Calculated properties

r²SCAN + Landauer transport gives tungsten on the Sc sublattice at the Σ5 (310)[001] symmetric tilt grain boundary in L1₂-ordered Al3Sc (boundary loaded with 1.89 solute atoms per nm²) (remark: this method missed its lab check on pure metals' clean boundaries; may not be converged) a RA_doped − RA_clean of 0.22 fΩ m², an area-normalized resistance of 2.01 fΩ m², a mean electron reflectivity of 53.8 % and a ballistic Landauer conductance per unit area of 0.2674 ×10¹⁵ S/m².
PBEsol + Landauer transport predicts that Cl at the Σ3 (112)[1-10] symmetric tilt grain boundary (coherent twin) in bcc W (substituting for W, 1.36 solute atoms per nm²) (remark: the same calculation in r2SCAN missed its lab check on pure metals' clean boundaries; may not be converged) has a RA_doped − RA_clean of 0.206 fΩ m², an area-normalized resistance of 1.17 fΩ m², a mean electron reflectivity of 51.9 % and a ballistic Landauer conductance per unit area of 0.4435 ×10¹⁵ S/m².
PBEsol + Landauer transport gives F solute at the fcc Ir Σ7 (321)[-111] STGB (substitutional at Ir site, 1.21 solute atoms/nm²) (remark: the same calculation in r2SCAN missed its lab check on pure metals' clean boundaries; may not be converged) a RA_doped − RA_clean of 0.016 fΩ m², an area-normalized resistance of 0.740 fΩ m², a mean electron reflectivity of 59.9 % and a ballistic Landauer conductance per unit area of 0.8098 ×10¹⁵ S/m².